First-principles data

According to optB88-vdW, a sheet of Zr2TiS4Se2 (Cm) (2 layers) has a hole mass (harmonic mean over directions) of 0.237 m_e.